With HSE06, we obtain for Co₅Al₇ (Amm2, orthorhombic) (remark: doubtful: the cells may be in different spin or electronic states, so their differences needn't come from the stated change) a magnetic moment of 0.49 μB/atom. Calculations on LiLa₂OsO₆ (P2₁/c, monoclinic) with BEEF-vdW yield a magnetic moment of 0.30 μB/atom. With LDA, we obtain for SnV2S5Te (P3m1) (+1% biaxial strain in the (0001) plane) a magnetic moment of 0.10 μB/atom. Calculations on Fe₅Co₃B₈ (Cm, monoclinic) with WC yield a magnetic moment of 0.37 μB/atom.